We ran r2SCAN on ZnAlInSiN4 in I-4 and found that its ΔH_mix relative to ZnAl2SiN4 (I-42m) and ZnIn2SiN4 (I-42m) is -4.797 meV per atom.